Computed values

According to DFT-r2SCAN, the (100) surface of Nb2S (C2/m) (20.4 Å film) has a surface formation energy of 1.08 J m-2.